First-principles data

According to r2SCAN meta-GGA, a neutral missing lead atom in monoclinic Pb$_2$CoTeO$_6$ (C2/m) (30-atom cell, from the pure elements) has a ΔE$_f$ of 3.3 eV.
At the DFT-LDA level, a neutral missing indium atom (site 2 of 3) in As1 In6 P5 (C2) (36-atom cell, from the pure elements) (remark: doubtful) shows a ΔE$_f$ of 3.8 eV.
At the optB86b-vdW level, a neutral hydrogen interstitial defect in B-tantalum pentoxide (C2/c) (28-atom cell, Ta-rich) (remark: doubtful: it includes the strain energy of another functional's geometry) shows a ΔE$_f$ of 1.0 eV.
According to optB88-vdW, a neutral missing silicon atom (next to 6 Hf and 3 Ti) in Hf1 Si1 Ti1 (P31m) (27-atom cell, from the pure elements) (remark: doubtful: it includes the strain energy of another functional's geometry) has a ΔE$_f$ of 3.9 eV.
At the r2SCAN meta-GGA level, a neutral Sr vacancy in SrB2MnO6 (R-3) (40-atom cell, from the pure elements) shows a ΔE$_f$ of 11.2 eV.
At the SevenNet-0+D3(BJ) (machine-learned potential) level, a neutral helium interstitial defect in Ca1 Cd1 F6 Rb2 (Fm$\bar{3}$m) (40-atom cell, from the pure elements) shows a ΔE$_f$ of 0.5 eV.
According to r2SCAN+SOC, a neutral boron interstitial defect in Nb5 Si4 (P6$_3$/mcm) (36-atom cell, Nb-rich) (remark: doubtful: it includes the strain energy of another functional's geometry) has a ΔE$_f$ of 2.1 eV.
According to DFT-LDA, a neutral missing oxygen atom (site 1 of 3) in strontium gallate (SrGa$_2$O$_4$) (Ama2) (42-atom cell, from the pure elements) (remark: doubtful: it includes the strain energy of another functional's geometry) has a ΔE$_f$ of 4.5 eV.